compound & space group & system & theory & work function Φ [eV] \\
\hline
tetragonal Zr5AgIn4 & P4/mmm & (110) surface plane, film thickness 8.8 Å & r2SCAN meta-GGA & 3.89 \\